rVV10 predicts that WMoO6 [Pmc2_1, orthorhombic] has a lowest q = 0 optical phonon frequency ν_opt (minus sign if imaginary) of 42.65 1/cm.
PBE gives Pb2HfSnO6 [Pmm2] a harmonic average of the effective mass of holes over crystal directions of 0.653 m0.
PBE predicts that TiWO4 [Cmmm, orthorhombic] (-2.4% biaxial strain in the (001) plane) has a density of states N(E) averaged over approximately EF ± 0.2 eV of 0.652 states/eV per atom and a mean in-plane stress (negative in compression) of -9.738 GPa.
PBEsol predicts that niobium monophosphide (NbP) [Pnma, orthorhombic] has an average volume per atom of 16 Å³ per atom.
revTPSS predicts that BeSiAs2 [R3m] has a formation energy of -0.2 eV/atom.
PBE gives Mo2CrN3 [P-6m2] a density of states N(E) averaged over approximately EF ± 0.2 eV of 0.629 states/eV per atom.
PBE+D3(BJ) predicts that WMoS3Se [P3m1, trigonal] (+0.8% biaxial strain in the (0001) plane) has a theoretical band-gap energy of 0.3 eV.
LDA gives Ti3NiSi4 [Pm, monoclinic] (+0.75% uniaxial strain along [001]) a density of states N(E) averaged over approximately EF ± 0.2 eV of 0.511 states/eV per atom, an E_strain of 0.204 meV/atom and a σ (uniaxial, tension positive) of 0.369 GPa.